Q: What does HSE06 give for a (110) slab of HfZrCSi (space group P4/mmm) (10.0 Å film) (remark: doubtful: it includes the strain energy of another functional's geometry)?
A: The surface energy γ is 1.0 J m-2.

Task: estimate the PBEsol result for a (11-20) slab of MgSc2Se (space group R-3m) (7.2 Å film).
Answer: surface energy γ 1.0 J m-2

Task: estimate the BEEF-vdW result for the (110) surface of Ca2PdAu (space group Fm-3m) (7.5 Å film) (remark: doubtful: it includes the strain energy of another functional's geometry).
Answer: surface energy γ 0.7 J m-2

Q: What does PET-OMat-S (machine-learned potential) give for a (100) slab of BaLaNiRuO6 (space group I-4) (5.5 Å film)?
A: The surface energy γ is 0.8 J m-2.

Q: What does SG4 give for a (100) slab of Si4CGe3 (space group I-42m) (13.1 Å film) (remark: doubtful: it includes the strain energy of another functional's geometry)?
A: The surface energy γ is 1.4 J m-2.

Task: estimate the LDA result for the (10-10) surface of YAuO2 (space group P63/mmc) (9.2 Å film) (remark: doubtful: it includes the strain energy of another functional's geometry).
Answer: surface energy γ 1.0 J m-2

Q: What does r2SCAN+rVV10+SOC give for a (110) slab of BaPt2Sb2 (space group C2/m) (14.3 Å film) (remark: doubtful: it includes the strain energy of another functional's geometry)?
A: The surface energy γ is 0.8 J m-2.

Task: estimate the PBEsol result for a (110) slab of WIr5Al4 (space group P4/mmm) (4.1 Å film).
Answer: surface energy γ 2.7 J m-2